Relaxed structures from a DFT study of interstitial H in amorphous In-Sn-Zn oxide (In:Sn:Zn = 1:1:1)

They can include metastable forms and reference structures, such as a clean host or a free molecule. Learned potentials proposed many of the starting structures, and made any amorphous part.

A periodic cell (HIn20O90Sn20Zn20, charge +1), relaxed in r2SCAN:
151
Lattice="12.3574 0 0 0 12.3574 0 0 0 12.3574" pbc="T T T"
O 9.551 5.623 0.075
In 10.274 7.721 0.13
Zn 6.498 9.167 0.058
O 11.662 1.048 0.218
O 0.073 7.512 0.194
O 11.859 3.995 0.306
O 10.737 9.794 0.431
In 0.861 5.598 0.542
O 8.311 8.832 0.842
O 1.794 9.958 0.801
O 4.169 0.212 0.991
Zn 6.011 0.543 1.077
O 7.148 2.044 1.156
Sn 9.195 10.87 1.159
O 7.112 11.19 1.326
O 6.695 6.506 1.397
Sn 4.593 6.748 1.417
O 2.449 6.978 1.379
O 4.94 8.838 1.466
Zn 12.296 9.858 1.5
In 3.69 10.622 1.503
O 1.213 2.028 1.631
Zn 6.541 4.226 1.613
O 4.551 4.603 1.65
O 9.735 0.346 2.022
Zn 2.851 1.164 2.169
H 11.971 6.677 2.192
Sn 11.724 1.123 2.256
O 10.464 2.824 2.338
O 9.897 7.12 2.253
O 12.308 5.806 2.479
Sn 7.938 7.638 2.485
Sn 8.595 1.939 2.568
In 10.112 4.902 2.605
O 12.149 11.519 2.559
O 8.129 4 2.691
O 2.593 11.742 3.03
O 0.1 8.598 3.125
O 9.081 10.333 3.17
Zn 3.747 4.107 3.308
O 4.609 6.834 3.427
O 5.045 10.859 3.367
Sn 7.068 10.921 3.356
O 7.177 0.593 3.534
In 1.682 7.117 3.523
O 6.9 8.896 3.588
O 3.277 2.224 3.913
Zn 10.946 7.649 3.908
In 4.819 8.817 3.893
In 1.077 10.57 3.917
O 7.857 6.316 3.992
O 2.645 8.991 4.073
O 12.095 1.571 4.186
O 2.51 5.266 4.232
O 5.669 4.024 4.32
Zn 3.841 11.966 4.485
O 8.886 2.287 4.618
O 10.395 5.78 4.619
Zn 5.898 5.942 4.575
Zn 7.686 3.89 4.673
In 9.8 10.416 5.16
In 1.441 1.976 5.251
O 9.881 8.329 5.437
O 11.94 10.271 5.424
O 7.46 10.897 5.418
Zn 10.634 1.725 5.451
O 0.711 6.859 5.526
In 7.714 0.755 5.595
In 4.71 2.679 5.62
O 2.004 11.779 5.695
Zn 11.815 5.238 5.765
Sn 8.632 6.684 5.861
O 9.679 12.345 5.887
O 6.565 7.034 6.028
Zn 2.824 8.941 6.03
O 4.806 9.355 5.992
O 4.956 12.291 6
O 0.894 3.907 6.127
O 8.18 4.776 6.298
Sn 2.382 5.441 6.26
O 3.569 7.101 6.298
Zn 12.137 8.401 6.396
O 6.537 2.173 6.536
O 2.995 1.928 6.62
O 0.004 1.103 6.838
O 4.057 4.328 6.934
Sn 6.054 10.721 6.899
Sn 0.448 11.405 6.984
O 1.427 9.436 7.182
Sn 5.217 7.684 7.333
O 10.07 2.345 7.377
In 3.343 0.081 7.508
O 11.077 4.929 7.566
Zn 10.102 0.252 7.783
O 9.072 7.053 7.852
O 11.124 10.905 7.908
In 12.019 2.963 8.015
In 8.737 3.837 8.014
O 6.57 9.083 8.012
O 7.231 12.022 7.956
O 1.714 6.05 8.087
O 11.85 8.004 8.345
O 4.635 11.041 8.325
Zn 3.201 2.978 8.357
In 6.199 1.455 8.524
Zn 5.391 4.626 8.555
O 1.621 11.882 8.566
O 5.853 6.456 8.779
In 1.691 8.087 8.79
O 3.886 8.408 8.826
Sn 10.748 6.381 8.938
O 4.184 1.416 8.987
O 1.419 3.274 9.002
O 6.895 3.383 9.071
In 7.971 8.128 9.315
O 9.262 0.597 9.427
O 8.918 9.991 9.492
O 3.764 4.471 9.733
O 9.37 4.948 9.69
In 11.024 9.721 9.667
Sn 1.744 5.04 9.845
Sn 4.467 10.021 10.003
Sn 7.838 11.551 10.028
O 11.567 2.503 10.33
O 12.002 5.364 10.263
Zn 4.992 7.131 10.408
O 10.102 7.799 10.364
O 1.054 9.514 10.393
O 6.657 0.73 10.473
Sn 1.325 11.593 10.519
O 11.684 11.638 10.529
O 1.945 6.902 10.589
O 6.289 10.327 10.793
O 3.319 11.411 10.839
Zn 3.896 0.932 11.043
O 6.913 7.619 11.031
Sn 10.378 0.88 11.056
O 1.847 1.087 11.165
Sn 10.446 4.184 11.228
In 7.129 2.567 11.364
O 3.861 8.79 11.45
O 9.24 2.577 11.564
O 4.963 2.279 11.773
O 1.992 4.149 11.8
In 4.322 4.177 11.812
O 9 11.854 11.755
Zn 7.625 6.043 11.916
O 4.333 6.228 11.897
Sn 0.707 2.447 12.03
O 6.595 4.451 11.966
Sn 1.929 8.34 12.002

A periodic cell (HIn20O90Sn20Zn20, charge +1), relaxed in HSE06:
151
Lattice="12.3574 0 0 0 12.3574 0 0 0 12.3574" pbc="T T T"
O 9.545 5.654 0.002
Zn 6.512 9.16 0.046
In 10.279 7.718 0.124
O 11.641 1.064 0.224
O 0.077 7.508 0.189
O 11.852 4.002 0.29
In 0.851 5.6 0.535
O 10.721 9.782 0.476
O 1.809 9.931 0.82
O 8.312 8.818 0.855
O 4.177 0.196 1.023
Zn 6.019 0.526 1.129
O 7.165 2.026 1.161
Sn 9.193 10.875 1.17
O 7.129 11.175 1.341
O 6.692 6.503 1.388
Sn 4.588 6.757 1.41
O 2.45 6.972 1.369
O 4.929 8.835 1.452
Zn 12.304 9.873 1.505
In 3.687 10.615 1.521
O 1.2 2.009 1.617
Zn 6.555 4.263 1.607
O 4.553 4.62 1.647
O 9.742 0.349 2.028
Zn 2.841 1.153 2.187
H 11.96 6.663 2.186
O 9.885 7.079 2.242
Sn 11.724 1.125 2.257
O 10.46 2.824 2.349
O 12.316 5.804 2.472
Sn 7.935 7.616 2.474
Sn 8.6 1.934 2.569
O 12.17 11.533 2.571
O 8.133 3.991 2.7
In 10.112 4.885 2.672
O 2.596 11.723 3.044
O 0.1 8.6 3.138
O 9.083 10.353 3.182
Zn 3.745 4.136 3.309
O 4.633 6.844 3.412
O 5.056 10.835 3.369
Sn 7.074 10.899 3.361
O 7.181 0.569 3.519
In 1.673 7.128 3.518
O 6.906 8.884 3.566
O 3.254 2.263 3.913
Zn 10.926 7.652 3.895
In 4.827 8.809 3.897
In 1.075 10.564 3.929
O 7.861 6.324 3.999
O 2.649 8.983 4.081
O 12.101 1.589 4.179
O 2.521 5.308 4.243
O 5.661 4.031 4.346
Zn 3.838 11.911 4.504
O 8.874 2.263 4.612
O 10.404 5.781 4.622
Zn 5.903 5.951 4.578
Zn 7.673 3.871 4.688
In 1.433 2.018 5.244
In 9.799 10.411 5.161
O 9.848 8.329 5.417
O 11.934 10.271 5.434
O 7.442 10.895 5.421
Zn 10.631 1.698 5.452
O 0.724 6.873 5.533
In 7.699 0.737 5.571
In 4.686 2.688 5.619
O 2.003 11.733 5.7
Zn 11.83 5.27 5.78
Sn 8.622 6.693 5.866
O 9.657 12.329 5.898
O 6.573 7.025 6.045
Zn 2.835 8.932 6.038
O 4.823 9.342 5.992
O 4.946 12.252 6.012
O 0.913 3.927 6.117
O 8.211 4.78 6.291
Sn 2.386 5.46 6.264
O 3.587 7.096 6.314
Zn 12.168 8.412 6.416
O 6.505 2.13 6.505
O 2.986 1.898 6.598
O 12.355 1.103 6.826
O 4.022 4.311 6.933
Sn 6.052 10.714 6.91
Sn 0.457 11.41 6.979
O 1.439 9.433 7.199
Sn 5.225 7.689 7.339
O 10.076 2.362 7.386
In 3.351 0.072 7.506
O 11.107 4.951 7.571
Zn 10.115 0.258 7.785
O 9.08 7.062 7.851
O 11.152 10.918 7.919
In 12.008 2.981 8.009
In 8.731 3.842 8.011
O 6.581 9.078 8.003
O 7.213 12.012 7.976
O 1.734 6.061 8.094
Zn 3.17 2.967 8.342
O 4.627 11.026 8.326
O 11.858 8.005 8.356
In 6.204 1.457 8.514
Zn 5.367 4.621 8.558
O 1.622 11.895 8.553
O 5.819 6.448 8.769
In 1.701 8.091 8.805
O 3.897 8.424 8.831
Sn 10.755 6.389 8.94
O 4.191 1.42 8.961
O 1.397 3.295 8.986
O 6.891 3.381 9.026
In 7.99 8.153 9.305
O 9.281 0.575 9.436
O 8.92 10.006 9.498
O 3.743 4.454 9.743
O 9.395 4.938 9.662
In 11.025 9.731 9.657
Sn 1.74 5.044 9.844
Sn 4.461 10.035 10.011
Sn 7.84 11.56 10.032
O 11.565 2.501 10.342
O 12.002 5.368 10.255
Zn 4.981 7.149 10.399
O 10.12 7.822 10.357
O 1.073 9.524 10.398
O 6.679 0.75 10.457
Sn 1.323 11.6 10.496
O 11.691 11.628 10.55
O 1.945 6.902 10.593
O 6.284 10.342 10.787
O 3.308 11.425 10.823
Zn 3.877 0.955 11.023
O 6.922 7.629 10.998
Sn 10.375 0.883 11.062
O 1.821 1.087 11.161
Sn 10.444 4.189 11.216
In 7.123 2.553 11.391
O 3.849 8.797 11.437
O 9.237 2.584 11.534
O 4.95 2.288 11.77
O 1.971 4.152 11.797
In 4.322 4.184 11.813
O 9.005 11.851 11.762
Zn 7.617 6.043 11.883
O 4.358 6.228 11.896
Sn 0.69 2.448 12.029
O 6.6 4.438 11.959
Sn 1.93 8.338 12.002

A periodic cell (HIn20O90Sn20Zn20, charge +1), relaxed in r2SCAN:
151
Lattice="12.3574 0 0 0 12.3574 0 0 0 12.3574" pbc="T T T"
O 9.572 5.613 0.033
In 10.259 7.71 0.088
O 11.661 1.116 0.185
O 0.014 7.623 0.196
O 11.8 4.016 0.33
O 10.721 9.798 0.321
O 1.959 9.725 0.535
In 0.619 5.721 0.757
O 8.276 8.862 0.79
O 4.156 0.244 0.965
Zn 6.021 0.577 0.999
O 7.183 2.078 1.149
Sn 9.212 10.859 1.108
Zn 0.044 9.483 1.256
O 7.11 11.247 1.277
O 6.728 6.541 1.396
In 3.601 10.694 1.519
O 1.221 2.022 1.631
Zn 6.618 4.059 1.601
O 2.438 6.677 1.568
O 4.311 8.609 1.563
O 4.626 4.459 1.732
Sn 4.723 6.522 1.71
O 9.748 0.28 2.038
Sn 11.765 1.01 2.216
Zn 2.861 1.197 2.177
O 9.828 7.099 2.195
O 12.207 11.387 2.252
O 10.523 2.723 2.388
Sn 7.948 7.7 2.495
Sn 8.643 1.908 2.579
In 10.265 4.841 2.598
O 8.216 4.008 2.693
O 12.237 5.692 2.702
O 2.507 11.752 3.014
O 0.11 8.592 3.08
O 9.008 10.226 3.114
O 4.965 10.878 3.307
Sn 7.007 10.931 3.292
Zn 3.763 4.062 3.423
O 6.695 8.926 3.371
O 7.197 0.591 3.529
O 4.689 6.767 3.648
In 1.532 6.986 3.57
Zn 11.012 7.478 3.722
In 0.98 10.499 3.766
O 3.296 2.162 3.941
In 4.663 8.823 3.883
O 7.821 6.419 4.034
O 2.545 8.938 4.108
O 12.147 1.359 4.177
O 2.541 5.215 4.331
O 5.692 4.023 4.389
Zn 3.782 11.993 4.476
O 8.899 2.275 4.625
Zn 7.745 3.898 4.658
O 10.328 5.746 4.679
Zn 5.969 5.918 4.806
In 9.814 10.405 5.068
In 1.445 1.948 5.261
O 11.945 10.385 5.329
Zn 10.66 1.696 5.397
O 10.034 8.325 5.391
O 7.434 10.851 5.352
In 7.72 0.742 5.601
O 0.706 6.817 5.6
In 4.738 2.671 5.678
O 2.076 11.856 5.731
Zn 11.804 5.221 5.761
Sn 8.712 6.689 5.836
O 9.678 12.323 5.834
O 4.974 0.021 5.939
Zn 2.754 8.951 6.044
O 4.763 9.409 5.984
O 0.878 3.886 6.166
O 6.619 7.125 6.157
O 8.131 4.806 6.302
Sn 2.371 5.449 6.336
O 3.536 7.124 6.34
Zn 12.018 8.396 6.347
O 6.588 2.208 6.553
O 2.986 2.019 6.659
Sn 6.045 10.774 6.839
O 0.026 1.114 6.861
Sn 0.468 11.407 6.926
O 4.075 4.361 7.016
O 1.313 9.447 7.133
O 10.116 2.377 7.322
Sn 5.153 7.753 7.358
In 3.324 0.154 7.489
O 11.089 4.95 7.58
Zn 10.169 0.301 7.722
O 9.116 7.089 7.801
O 11.133 10.931 7.844
O 7.279 12.085 7.853
In 12.066 3.012 8.011
In 8.75 3.829 7.98
O 6.443 9.175 8.118
O 1.735 6.092 8.181
O 11.841 8.012 8.321
O 4.739 11.263 8.314
Zn 3.18 3.053 8.428
In 6.172 1.476 8.497
Zn 5.383 4.656 8.587
O 1.642 11.843 8.55
O 3.733 8.656 8.681
O 5.753 6.513 8.808
In 1.652 8.133 8.782
Sn 10.759 6.408 8.934
O 4.161 1.483 9.019
O 1.427 3.396 9.082
O 6.887 3.42 9.076
In 8.01 8.165 9.211
O 9.306 0.67 9.364
O 8.912 10.046 9.366
In 10.974 9.777 9.594
O 9.379 4.96 9.654
O 3.78 4.58 9.861
Sn 4.578 10.082 9.867
Sn 7.898 11.641 9.941
Sn 1.75 5.162 9.98
O 11.578 2.568 10.316
O 12.017 5.464 10.306
O 10.07 7.84 10.311
O 0.805 9.586 10.278
O 6.684 0.794 10.423
Sn 1.316 11.691 10.496
O 11.688 11.746 10.458
Zn 5.228 6.989 10.564
O 2.058 7.102 10.681
O 6.394 10.453 10.681
O 3.301 11.334 10.811
Sn 10.384 0.939 11.028
O 7.106 7.534 10.966
Zn 3.91 0.918 11.051
H 0.684 9.074 11.106
O 1.877 1.145 11.181
Sn 10.459 4.205 11.188
In 7.11 2.644 11.295
O 4.504 8.752 11.344
O 9.217 2.619 11.522
O 9.02 11.889 11.702
O 4.968 2.289 11.797
In 4.236 4.171 11.901
O 1.946 4.257 11.903
O 6.505 4.505 11.971
Zn 7.707 5.986 11.963
Sn 0.718 2.522 12.061
O 4.26 6.336 12.107
Zn 6.678 9.159 12.095
Sn 2.84 7.997 12.341

A periodic cell (HIn20O90Sn20Zn20, charge +1), relaxed in HSE06:
151
Lattice="12.3574 0 0 0 12.3574 0 0 0 12.3574" pbc="T T T"
In 10.253 7.706 0.082
O 11.639 1.131 0.193
O 12.344 7.593 0.232
O 11.784 4.027 0.324
O 10.71 9.789 0.36
O 1.959 9.697 0.54
In 0.603 5.711 0.783
O 8.288 8.842 0.808
O 4.165 0.217 0.984
Zn 6.031 0.557 1.047
Sn 9.221 10.869 1.121
O 7.189 2.073 1.155
Zn 0.043 9.459 1.266
O 7.131 11.225 1.283
O 6.717 6.523 1.389
In 3.594 10.674 1.521
O 1.21 2.004 1.614
Zn 6.628 4.069 1.592
O 2.429 6.669 1.565
O 4.297 8.595 1.566
O 4.622 4.475 1.726
Sn 4.718 6.526 1.701
O 9.75 0.293 2.029
Sn 11.765 1.013 2.217
Zn 2.849 1.178 2.186
O 9.814 7.056 2.195
O 12.209 11.402 2.281
O 10.515 2.724 2.399
Sn 7.94 7.66 2.483
Sn 8.643 1.907 2.579
O 8.219 3.997 2.707
In 10.274 4.822 2.674
O 12.24 5.678 2.727
O 2.516 11.722 3.014
O 0.118 8.588 3.098
O 9.018 10.264 3.126
O 4.982 10.849 3.295
Sn 7.02 10.906 3.293
Zn 3.754 4.077 3.419
O 6.716 8.91 3.359
O 7.2 0.566 3.509
O 4.708 6.773 3.631
In 1.535 6.991 3.575
Zn 10.995 7.484 3.714
In 0.979 10.493 3.771
O 3.275 2.188 3.938
In 4.677 8.814 3.88
O 7.823 6.421 4.045
O 2.557 8.934 4.112
O 12.152 1.393 4.165
O 2.555 5.248 4.347
O 5.681 4.023 4.408
Zn 3.786 11.936 4.479
O 8.887 2.245 4.619
Zn 7.73 3.871 4.675
O 10.328 5.75 4.696
Zn 5.968 5.923 4.804
In 9.821 10.402 5.068
In 1.441 1.965 5.256
O 11.948 10.382 5.338
Zn 10.658 1.667 5.401
O 10.016 8.328 5.386
O 7.419 10.852 5.352
In 7.705 0.718 5.576
O 0.724 6.836 5.607
In 4.715 2.685 5.679
O 2.07 11.843 5.723
Zn 11.825 5.254 5.772
Sn 8.709 6.685 5.841
O 4.965 12.327 5.942
O 9.66 12.306 5.85
Zn 2.767 8.931 6.047
O 4.785 9.385 5.981
O 0.897 3.898 6.16
O 6.628 7.092 6.18
O 8.161 4.797 6.301
Sn 2.378 5.458 6.347
O 3.554 7.115 6.364
Zn 12.039 8.411 6.363
O 6.554 2.161 6.522
O 2.985 1.995 6.64
O 0.007 1.115 6.838
Sn 6.046 10.759 6.848
Sn 0.48 11.413 6.916
O 4.047 4.342 7.023
O 1.337 9.457 7.148
O 10.121 2.397 7.34
Sn 5.169 7.753 7.365
In 3.344 0.141 7.468
O 11.125 4.977 7.582
Zn 10.185 0.306 7.729
O 9.129 7.095 7.798
O 11.168 10.942 7.857
O 7.26 12.072 7.871
In 12.061 3.036 7.99
In 8.745 3.831 7.986
O 6.479 9.16 8.087
O 1.753 6.098 8.191
O 11.858 8.016 8.332
O 4.722 11.227 8.306
Zn 3.15 3.032 8.422
In 6.179 1.476 8.486
O 1.64 11.897 8.521
Zn 5.355 4.653 8.601
O 3.753 8.654 8.701
O 5.711 6.506 8.812
In 1.669 8.134 8.789
Sn 10.77 6.417 8.934
O 4.173 1.477 8.991
O 6.883 3.412 9.048
O 1.403 3.412 9.066
In 8.04 8.191 9.197
O 9.318 0.656 9.372
O 8.927 10.062 9.385
O 9.404 4.954 9.625
In 10.99 9.785 9.587
O 3.749 4.56 9.873
Sn 4.552 10.099 9.885
Sn 7.9 11.649 9.941
Sn 1.736 5.161 9.983
O 11.574 2.573 10.34
O 12.013 5.465 10.296
O 10.09 7.86 10.299
O 0.833 9.633 10.251
O 6.698 0.806 10.409
Sn 1.307 11.741 10.45
O 11.689 11.755 10.476
Zn 5.212 7.041 10.556
O 2.046 7.104 10.69
O 6.385 10.461 10.662
O 3.275 11.361 10.789
O 7.107 7.561 10.932
Zn 3.896 0.943 11.035
Sn 10.375 0.947 11.036
H 0.755 9.174 11.104
O 1.855 1.169 11.171
Sn 10.454 4.213 11.181
In 7.098 2.634 11.305
O 4.469 8.776 11.354
O 9.206 2.63 11.494
O 9.023 11.888 11.707
O 4.954 2.303 11.796
In 4.229 4.18 11.9
O 1.922 4.258 11.901
Zn 7.685 5.991 11.92
O 6.503 4.495 11.96
Sn 0.692 2.53 12.063
O 4.26 6.344 12.104
Zn 6.73 9.183 12.074
O 9.553 5.646 12.317
Sn 2.832 7.98 12.346

A periodic cell (HIn20O90Sn20Zn20, charge -1), relaxed in r2SCAN:
151
Lattice="12.3574 0 0 0 12.3574 0 0 0 12.3574" pbc="T T T"
H 1.128 11.497 0.016
In 10.279 7.699 0.128
Zn 6.516 9.147 0.067
O 11.649 1.102 0.16
O 0.035 7.441 0.192
O 11.807 3.992 0.281
O 10.733 9.801 0.399
In 0.773 5.569 0.805
O 8.321 8.813 0.846
O 4.174 0.151 0.994
Zn 6.002 0.524 1.09
O 7.14 2.03 1.139
Sn 9.185 10.868 1.134
O 1.785 9.629 1.201
O 7.109 11.164 1.314
O 6.702 6.473 1.374
Sn 4.579 6.746 1.441
O 2.449 6.873 1.44
In 3.67 10.535 1.386
O 5.012 8.793 1.486
Zn 12.234 9.844 1.546
O 1.233 1.993 1.598
Zn 6.588 4.282 1.592
O 4.569 4.612 1.647
O 9.741 0.34 1.97
Zn 2.861 1.106 2.164
Sn 11.743 1.101 2.218
O 9.862 7.057 2.222
O 10.495 2.777 2.326
Sn 8.613 1.939 2.527
Sn 7.93 7.586 2.483
O 8.2 4.004 2.636
In 10.29 4.865 2.626
O 12.136 11.515 2.588
O 12.326 5.628 2.699
O 2.608 11.698 3.027
O 0.056 8.625 3.19
O 9.091 10.36 3.158
Zn 3.772 4.118 3.325
O 4.681 6.813 3.444
O 5.054 10.828 3.37
Sn 7.073 10.893 3.35
O 7.188 0.577 3.492
In 1.554 7.046 3.497
O 6.929 8.87 3.598
Zn 10.976 7.519 3.807
O 3.284 2.219 3.898
In 4.819 8.798 3.892
In 1.113 10.506 3.895
O 7.836 6.27 3.995
O 2.642 8.903 4.103
O 12.112 1.569 4.162
O 5.684 3.992 4.329
O 2.586 5.286 4.292
Zn 3.834 11.916 4.495
O 8.902 2.28 4.581
Zn 7.739 3.923 4.612
Zn 5.9 5.906 4.63
O 10.352 5.75 4.676
In 9.861 10.393 5.132
In 1.445 1.969 5.244
Zn 10.655 1.697 5.439
O 9.907 8.309 5.373
O 11.991 10.267 5.43
O 7.443 10.909 5.412
In 7.731 0.749 5.543
In 4.708 2.635 5.621
O 0.728 6.838 5.567
O 2.02 11.762 5.727
Zn 11.83 5.223 5.753
Sn 8.654 6.678 5.838
O 9.683 12.326 5.864
O 6.585 7.053 6.023
Zn 2.818 8.889 6.032
O 4.81 9.335 5.999
O 4.934 12.298 6.011
O 0.903 3.903 6.125
O 8.146 4.773 6.287
Sn 2.382 5.451 6.297
O 3.594 7.094 6.403
Zn 12.138 8.401 6.375
O 6.562 2.15 6.51
O 2.98 1.911 6.623
O 0.007 1.104 6.833
O 4.064 4.303 6.944
Sn 6.034 10.723 6.889
Sn 0.453 11.402 7.015
O 1.466 9.429 7.215
O 10.062 2.326 7.342
Sn 5.265 7.694 7.359
O 11.06 4.921 7.548
In 3.306 0.067 7.568
Zn 10.067 0.213 7.792
O 9.085 7.081 7.818
O 11.073 10.859 7.829
In 12.004 2.96 8.02
In 8.742 3.828 7.983
O 6.62 9.09 7.99
O 7.202 11.99 7.975
O 1.717 6.084 8.121
O 11.845 8.012 8.314
O 4.588 10.964 8.297
Zn 3.16 3.001 8.353
In 6.238 1.454 8.496
Zn 5.376 4.59 8.534
O 1.572 11.866 8.632
O 5.93 6.396 8.729
In 1.677 8.125 8.836
O 4.224 1.477 8.921
Sn 10.746 6.399 8.903
O 1.402 3.372 8.972
O 3.997 8.348 9.019
O 6.9 3.376 9.058
In 8.021 8.161 9.309
O 9.163 0.661 9.39
O 8.928 10.03 9.516
O 9.347 4.97 9.64
In 11.054 9.763 9.67
O 3.752 4.516 9.756
Sn 1.716 5.098 9.902
Sn 7.806 11.564 10.04
Sn 4.425 10.077 10.072
O 11.979 5.402 10.235
O 11.499 2.564 10.255
Zn 5.055 7.058 10.335
O 10.098 7.82 10.341
O 11.588 11.773 10.328
O 0.942 9.509 10.421
O 6.597 0.733 10.478
O 2.002 6.966 10.597
O 3.344 11.59 10.687
Sn 1.265 11.707 10.675
O 6.278 10.32 10.813
Zn 3.893 1.053 10.947
O 1.868 1.346 10.947
Sn 10.345 0.924 10.998
O 6.917 7.634 10.997
Sn 10.425 4.209 11.179
In 7.088 2.575 11.359
O 9.204 2.606 11.545
O 3.667 9.137 11.68
O 8.976 11.886 11.743
O 4.928 2.334 11.808
In 4.287 4.242 11.828
O 1.955 4.253 11.86
O 6.572 4.473 11.934
Zn 7.627 6.051 11.872
O 4.354 6.329 11.887
Sn 0.72 2.499 12.018
Sn 1.817 8.339 12.049
O 9.527 5.651 12.34

A periodic cell (HIn20O90Sn20Zn20, charge -1), relaxed in HSE06:
151
Lattice="12.3574 0 0 0 12.3574 0 0 0 12.3574" pbc="T T T"
In 10.28 7.7 0.124
Zn 6.527 9.142 0.059
O 11.636 1.116 0.166
O 0.037 7.448 0.181
O 11.805 4 0.267
O 10.716 9.792 0.445
In 0.765 5.582 0.79
O 8.321 8.803 0.858
O 4.181 0.134 1.029
Zn 6.009 0.506 1.141
O 7.158 2.01 1.144
Sn 9.182 10.875 1.147
O 1.787 9.63 1.18
O 7.125 11.151 1.33
O 6.696 6.478 1.364
Sn 4.568 6.755 1.433
O 2.447 6.873 1.437
In 3.661 10.528 1.4
O 4.995 8.793 1.471
O 1.22 1.979 1.591
Zn 6.6 4.316 1.589
O 4.569 4.628 1.644
Zn 12.244 9.868 1.554
O 9.748 0.345 1.976
Zn 2.85 1.093 2.182
Sn 11.743 1.107 2.223
O 9.85 7.029 2.213
O 10.496 2.78 2.334
Sn 8.62 1.938 2.527
Sn 7.927 7.569 2.475
O 8.207 3.996 2.64
O 12.155 11.534 2.604
In 10.308 4.856 2.67
O 12.332 5.632 2.682
O 2.609 11.676 3.04
O 0.063 8.63 3.203
O 9.091 10.382 3.171
Zn 3.77 4.139 3.324
O 4.698 6.826 3.427
O 5.065 10.81 3.374
Sn 7.076 10.875 3.358
O 7.192 0.557 3.479
In 1.552 7.053 3.492
O 6.932 8.861 3.575
Zn 10.96 7.531 3.793
O 3.267 2.248 3.904
In 4.824 8.795 3.892
In 1.111 10.503 3.914
O 7.836 6.277 3.999
O 2.646 8.902 4.111
O 12.117 1.59 4.16
O 2.595 5.32 4.298
O 5.677 4 4.351
Zn 3.831 11.871 4.51
O 8.892 2.26 4.572
Zn 7.734 3.915 4.614
Zn 5.901 5.919 4.629
O 10.359 5.755 4.677
In 9.864 10.389 5.13
In 1.436 2.009 5.244
Zn 10.652 1.674 5.446
O 9.869 8.312 5.35
O 11.983 10.269 5.443
O 7.423 10.912 5.416
In 7.719 0.736 5.519
In 4.687 2.648 5.621
O 0.741 6.848 5.569
O 2.013 11.724 5.735
Zn 11.84 5.252 5.771
Sn 8.65 6.681 5.837
O 9.663 12.311 5.873
O 6.597 7.04 6.04
Zn 2.835 8.881 6.04
O 4.83 9.318 6
O 4.917 12.254 6.025
O 0.923 3.922 6.115
O 8.179 4.773 6.279
Sn 2.386 5.466 6.297
O 3.612 7.087 6.416
Zn 12.175 8.411 6.394
O 6.527 2.103 6.484
O 2.974 1.881 6.604
O 0.001 1.104 6.829
O 4.032 4.287 6.944
Sn 6.03 10.716 6.901
Sn 0.461 11.408 7.017
O 1.476 9.42 7.227
O 10.063 2.341 7.352
Sn 5.275 7.693 7.364
In 3.313 0.054 7.565
O 11.086 4.933 7.556
Zn 10.073 0.209 7.794
O 9.094 7.083 7.817
O 11.1 10.866 7.842
In 11.987 2.968 8.031
In 8.736 3.833 7.981
O 6.627 9.084 7.985
O 7.184 11.979 7.998
O 1.737 6.087 8.127
Zn 3.13 2.988 8.337
O 11.851 8.004 8.32
O 4.582 10.951 8.3
In 6.239 1.452 8.489
Zn 5.352 4.584 8.543
O 1.575 11.873 8.626
O 5.895 6.387 8.723
In 1.683 8.119 8.842
O 4.228 1.478 8.898
Sn 10.75 6.401 8.906
O 1.382 3.384 8.962
O 6.897 3.37 9.016
O 4.005 8.367 9.02
In 8.041 8.182 9.297
O 9.18 0.641 9.4
O 8.933 10.043 9.523
O 9.369 4.957 9.619
In 11.062 9.767 9.662
O 3.731 4.495 9.768
Sn 1.713 5.095 9.901
Sn 7.811 11.57 10.046
Sn 4.424 10.089 10.077
O 11.979 5.402 10.227
O 11.496 2.561 10.263
Zn 5.047 7.083 10.331
O 10.113 7.837 10.333
O 11.591 11.768 10.346
O 0.944 9.508 10.412
O 6.62 0.75 10.465
O 1.997 6.962 10.599
O 3.341 11.6 10.677
Sn 1.267 11.715 10.664
O 6.274 10.334 10.809
Zn 3.876 1.075 10.925
Sn 10.346 0.922 11.004
O 1.845 1.351 10.952
O 6.929 7.642 10.966
Sn 10.425 4.21 11.171
In 7.085 2.56 11.386
O 9.203 2.61 11.521
O 3.653 9.138 11.659
O 4.92 2.341 11.802
In 4.29 4.246 11.83
Zn 7.619 6.052 11.846
O 8.982 11.883 11.751
O 1.938 4.255 11.857
O 6.581 4.46 11.932
O 4.377 6.322 11.886
Sn 0.706 2.502 12.023
Sn 1.809 8.351 12.03
O 9.526 5.676 12.284
H 1.131 11.484 12.354
